First-principles data

Within binary-encounter-Bethe (BEB) theory on G0W0 levels//ωB97X-D3(BJ), gaseous RuOBr4 (name: tetrabromooxoruthenium) (remark: not checked against measurements) is found to have an electron-impact ionization rate coefficient (Maxwellian electrons, kT = 2 eV) of 7.9e-16 m³/s, an electron-impact ionization rate coefficient (Maxwellian electrons, kT = 3 eV) of 6.3e-15 m³/s, an electron-impact ionization rate coefficient (Maxwellian electrons, kT = 5 eV) of 3.9e-14 m³/s and an electron-impact ionization rate coefficient (Maxwellian electrons, kT = 10 eV) of 1.9e-13 m³/s. An added N atom (bonded to 3 Si at 1.83 to 1.86 Å; 1.0 Å into the Si from the interface) at a Si dangling bond (backed by three Si) with N in place of the Si (charge 0; 1.0 Å into the Si from the interface) in a stack of HfO2 on Si(001) was studied in PBEsol ΔSCF on HSE06 geometries (remark: atoms' shifts narrowly missed their lab check; one small model of the interface), where its core-level N 1s binding energy (from the valence band maximum of Si, calibrated to one measured line) equals 397.56 eV. the gas-phase reaction CpTa(CO)4 + HBr → TaBr(CO)4 + C5H6 was studied in transition-state theory with Eckart tunneling on PW6B95-D3(BJ)//ωB97X-D3(BJ) (remark: the same calculation in ωB97M-V missed its lab check on rates), where its log10 of the rate constant in cm³ molecule⁻¹ s⁻¹ (100 °C, high-pressure limit) equals -33.1, its log10 of the rate constant in cm³ molecule⁻¹ s⁻¹ (200 °C, high-pressure limit) equals -29.0, its log10 of the rate constant in cm³ molecule⁻¹ s⁻¹ (300 °C, high-pressure limit) equals -26.3 and its log10 of the rate constant in cm³ molecule⁻¹ s⁻¹ (400 °C, high-pressure limit) equals -24.4. Within r2SCAN+rVV10, the reaction Al-O + HCl → Al-Cl + H-O of one molecule with one Al-O bond in HfAl2O5 in the amorphous state (representative scissile bond of 1.68 Å, attacked Al center 4-fold coordinated by O, departing O 2-fold by Al with a bond angle of 139°) (remark: a learned potential made the glass) is found to have a computed gap of the cell at Γ (before the molecule comes) of 4.47 eV.